Si-for-Sn substitution in a freestanding 1T-phase SnS2 monolayer; dielectric-dependent range-separated hybrid r2SCAN (remark: such values missed their lab check); transition level above valence band (+2/0): 0.88 eV; transition level below conduction band (+2/0): 2.71 eV; transition level relative to the vacuum level (+2/0): -7.15 eV
Ta3N5 (tantalum(V) nitride) in Cmcm, Cl at the N position (Cl(N)), on the 8f site with 3 Ta neighbours at a mean 2.01 Å; HSE06 + a hydrogenic model with r2SCAN's band mass; transition level above valence band (+2/+1): 2.26 eV; transition level below conduction band (+2/+1): 0.01 eV; transition level above valence band (+1/0): 2.27 eV; transition level below conduction band (+1/0): 0.00 eV
m-hafnia, W at the Hf position (W(Hf)); r2SCAN with HSE06 band edges (remark: spin-orbit coupling matters here, and is left out; less sure for a partly filled d or f shell; a charge may not be stable; the host's gap may be too narrow); transition level above valence band (0/-1): 5.03 eV; transition level below conduction band (0/-1): 0.66 eV; transition level above valence band (-1/-2): 5.27 eV; transition level below conduction band (-1/-2): 0.42 eV
ordered Sc0.125Al0.875N in Cm, P at the N position (P(N)), an ordered alloy, on the 2a site with 4 Al neighbours at a mean 1.94 Å; HSE06 hybrid DFT (remark: the host's gap may be too narrow); transition level above valence band (+2/+1): 0.76 eV; transition level below conduction band (+2/+1): 4.61 eV; transition level above valence band (+1/0): 1.09 eV; transition level below conduction band (+1/0): 4.28 eV
Ge (germanium), substitutional Au (Au(Ge)), net spin 0 μB at charge -1 and 1 μB at charge -2; HSE06 hybrid DFT (remark: the spin is unsure); transition level above valence band (-1/-2): 0.64 eV; transition level below conduction band (-1/-2): 0.15 eV [experimental value: Ge (Fd-3m): defect level above the valence band = 0.15 eV (for Au, acceptor, second gold level Au(2)), defect level below the conduction band = 40 meV (for Au, Au2- acceptor)]
ordered Hf0.5Zr0.5O2 in P-1, Cr at the Hf position (Cr(Hf)), an ordered alloy; r2SCAN with HSE06 band edges (remark: less sure for a partly filled d or f shell; the host's gap may be too narrow; this method missed its lab check); transition level above valence band (+2/+1): 0.92 eV; transition level below conduction band (+2/+1): 4.46 eV; transition level above valence band (+1/0): 1.24 eV; transition level below conduction band (+1/0): 4.13 eV; transition level above valence band (0/-1): 1.87 eV; transition level below conduction band (0/-1): 3.51 eV
single Au atom adsorbed on a free-standing 2H-MoS2 monolayer at +4% biaxial strain; r2SCAN+rVV10 with spin–orbit coupling (remark: such values missed their lab check); transition level above valence band (+1/0): 0.20 eV; transition level below conduction band (+1/0): 0.67 eV; transition level relative to the vacuum level (+1/0): -5.70 eV
Aurivillius-phase strontium bismuth tantalate in Cmc21, H interstitial (H(i)); HSE06 + a hydrogenic model with r2SCAN's band mass (remark: a lower state may be missing; the host's gap is unsure); transition level above valence band (+1/0): 3.79 eV; transition level below conduction band (+1/0): 0.00 eV
ordered PbZr0.5Ti0.5O3 in R3m, P at the O position (P(O)), on the 9b site with 1 Zr + 1 Ti + 1 Pb neighbours at a mean 2.19 Å; HSE06 hybrid DFT (remark: the host's gap is unsure; not checked against measurements); transition level above valence band (+3/-1): 2.34 eV; transition level below conduction band (+3/-1): 1.58 eV
zinc-blende aluminum phosphide, Ni interstitial (Ni(i)); G₀W₀@r2SCAN + r2SCAN relaxation energies (remark: a lower state may be missing; less sure for a partly filled d or f shell; not converged with the cell's size; not checked against measurements); transition level above valence band (+1/0): 1.01 eV
zinc-blende Ge0.5Si0.5, I at the Ge position (I(Ge)); HSE06 hybrid DFT; transition level above valence band (+2/+1): 0.34 eV; transition level below conduction band (+2/+1): 0.75 eV
interstitial La in organosilicate glass (SiCOH) with a methyl-to-Si ratio of 1, mean over cells' lowest sites; r2SCAN meta-GGA (remark: not checked against measurements; the glass is a bond-switching model); transition level above valence band (+2/+1): 1.60 eV; transition level above valence band (+1/0): 4.51 eV
monoclinic ZrO2 in P21/c, interstitial Ti; DD-RSH-CAM (remark: a lower state may be missing; less sure for a partly filled d or f shell; this method missed its lab check); transition level above valence band (-1/-2): 5.88 eV; transition level below conduction band (-1/-2): 0.41 eV
C in Fd-3m, Mn on C's site, in its lowest form at each charge; HSE06 hybrid DFT; transition level above valence band (0/-1): 3.09 eV; pressure coefficient of the transition level's height above the valence band (0/-1): 2 meV/GPa; pressure coefficient of the transition level's depth below the conduction band (0/-1): 4 meV/GPa
InGaZnO4 (IGZO) in P2/m, W at the Ga position (W(Ga)), with its cations ordered, in its lowest form at each charge; DD-r2SCAN (remark: not checked against measurements); transition level above valence band (+3/+2): 2.57 eV; pressure coefficient of the transition level's height above the valence band (+3/+2): -30 meV/GPa; pressure coefficient of the transition level's depth below the conduction band (+3/+2): 53 meV/GPa
Si (silicon), Mg interstitial (Mg(i)); HSE06 hybrid DFT (remark: a lower state may be missing; a less sure level; may be too deep; this method missed its lab check); transition level above valence band (+2/+1): 0.78 eV; transition level below conduction band (+2/+1): 0.36 eV [experimental value: Si (Fd-3m): defect level below the conduction band = 107.5 meV, or 0.1075 eV (for Mg, double donor, interstitial, neutral Mg0), defect level below the conduction band = 0.11 eV (for Mg, interstitial Mg, double donor, first donor level, absorption and ESR)]
H adsorbed on free-standing single-layer MoSi2N4; r2SCAN+rVV10 with spin–orbit coupling (remark: such values missed their lab check); transition level above valence band (+1/-1): 1.01 eV; transition level below conduction band (+1/-1): 0.89 eV; transition level relative to the vacuum level (+1/-1): -4.46 eV
α-quartz silica, Y at the Si position (Y(Si)), net spin 2 μB at charge +1 and 1 μB at charge 0; DD-r2SCAN (remark: it has rearranged away from the named sites; the same atoms are lower as another defect); transition level above valence band (+1/0): 2.88 eV; transition level below conduction band (+1/0): 7.70 eV
α-aluminum oxide, Bi at the Al position; DD-RSH-CAM (remark: spin-orbit coupling matters here, and is left out; a charge may not be stable; the host's gap may be too wide); transition level above valence band (+2/+1): 3.88 eV; transition level below conduction band (+2/+1): 6.10 eV; transition level above valence band (+1/0): 4.08 eV; transition level below conduction band (+1/0): 5.90 eV; transition level above valence band (0/-1): 8.31 eV; transition level below conduction band (0/-1): 1.67 eV
vanadium substituent on the Mo sublattice of unsupported monolayer 2H-MoTe2; HSE06 hybrid DFT (remark: such values missed their lab check); transition level above valence band (+1/0): -0.05 eV; transition level below conduction band (+1/0): 1.62 eV; transition level relative to the vacuum level (+1/0): -5.27 eV; transition level above valence band (0/-1): 0.60 eV; transition level below conduction band (0/-1): 0.97 eV; transition level relative to the vacuum level (0/-1): -4.62 eV
corundum-type gallium(III) oxide, Pd at the Ga position (Pd(Ga)); G₀W₀@r2SCAN + r2SCAN relaxation energies (remark: less sure for a partly filled d or f shell; the host's gap may be too narrow; not converged with the cell's size; not checked against measurements); transition level above valence band (+1/0): 3.01 eV
sinoite (disilicon dinitride oxide), Ir at the Si position (Ir(Si)); DD-RSH-CAM (remark: spin-orbit coupling matters here, and is left out; less sure for a partly filled d or f shell; the carriers may be the host's own; a charge may not be stable; the host's gap may be too wide); transition level above valence band (+2/+1): 0.61 eV; transition level below conduction band (+2/+1): 7.50 eV
4H-silicon carbide, N interstitial (N(i)), net spin 1 μB at charge +2 and 0 μB at charge +1; r2SCAN meta-GGA (remark: one charge would lose its carrier to a band; this method missed its lab check); transition level above valence band (+2/+1): -0.16 eV; transition level below conduction band (+2/+1): 2.76 eV
quartz-type germania, H–H complex (H(i)–H(i)), in its lowest form at each charge; HSE06 hybrid DFT (remark: the pair may not be bound; not checked against measurements); transition level above valence band (+2/0): 3.54 eV; pressure coefficient of the transition level's height above the valence band (+2/0): 59 meV/GPa; pressure coefficient of the transition level's depth below the conduction band (+2/0): -3 meV/GPa
2H-WSe2 in P63/mmc, K on W's site; r2SCAN+rVV10 with HSE06 band edges (remark: not converged with the cell's size); transition level above valence band (0/-1): 0.51 eV; transition level below conduction band (0/-1): 0.99 eV
vacancy of B in free-standing monolayer h-BN; dielectric-dependent range-separated hybrid r2SCAN (remark: such values missed their lab check); transition level above valence band (0/-1): 3.62 eV; transition level relative to the vacuum level (0/-1): -4.22 eV; transition level above valence band (-1/-2): 7.45 eV; transition level relative to the vacuum level (-1/-2): -0.40 eV
wurtzite beryllium oxide, P interstitial (P(i)); DD-RSH-CAM (remark: a lower state may be missing; the host's gap may be too wide; this method missed its lab check); transition level above valence band (+1/0): 5.64 eV; transition level below conduction band (+1/0): 6.04 eV; transition level above valence band (0/-1): 7.02 eV; transition level below conduction band (0/-1): 4.65 eV
Bi adsorbed on free-standing single-layer GaS; dielectric-dependent range-separated hybrid r2SCAN (remark: the defect holds the carrier little better than the perfect sheet does; such values missed their lab check); transition level above valence band (+2/+1): -0.12 eV; transition level below conduction band (+2/+1): 4.41 eV; transition level relative to the vacuum level (+2/+1): -7.46 eV
beta-Si3N4 in P63/m, Hg on Si's site, in its lowest form at each charge; r2SCAN meta-GGA (remark: not checked against measurements); transition level above valence band (-1/-2): 1.15 eV; pressure coefficient of the transition level's height above the valence band (-1/-2): 11 meV/GPa; pressure coefficient of the transition level's depth below the conduction band (-1/-2): 3 meV/GPa
GaP (gallium phosphide), Au at the Ga position (Au(Ga)), net spin 1 μB at charge -1 and 0 μB at charge -2; r2SCAN meta-GGA (remark: this method missed its lab check); transition level above valence band (-1/-2): 0.84 eV; transition level below conduction band (-1/-2): 1.01 eV
CuAu-ordered Ga0.5Al0.5As, C interstitial (C(i)), an ordered alloy; r2SCAN with HSE06 band edges (remark: a lower state may be missing); transition level above valence band (+1/0): 0.43 eV; transition level below conduction band (+1/0): 1.41 eV
interstitial Ti inside the layer in free-standing monolayer 2H-WS2; r2SCAN+rVV10 (remark: the same atoms are lower as another defect; such values missed their lab check); transition level above valence band (+1/0): 0.23 eV; transition level below conduction band (+1/0): 1.74 eV; transition level relative to the vacuum level (+1/0): -5.72 eV; transition level above valence band (0/-1): 1.52 eV; transition level below conduction band (0/-1): 0.45 eV; transition level relative to the vacuum level (0/-1): -4.43 eV